Calculated properties

At the r²SCAN level, ordered In₀.₃Ga₀.₇ (space group C2/m, No. 12) shows an interband part of Im ε(ω) at a photon energy of 0.5 eV of 181, an interband part of Im ε(ω) at a photon energy of 0.75 eV of 128, an interband part of Im ε(ω) at a photon energy of 1 eV of 120, an interband part of Im ε(ω) at a photon energy of 1.25 eV of 70, an interband part of Im ε(ω) at a photon energy of 1.5 eV of 45 and an interband part of Im ε(ω) at a photon energy of 2 eV of 19.

At the r²SCAN level, 119Sn Mössbauer spectroscopy of Ta₂Fe₃Sn (space group P6₃/mmc, No. 194) shows a Sn Mössbauer isomer shift with respect to CaSnO₃ or SnO₂ of 1.33 mm/s, a QS(Sn) of 0.34 mm/s, a principal component of the electric field gradient at the tin site of -4.05 ×10²¹ V/m² and an asymmetry parameter of the electric field gradient at Sn of 0.00.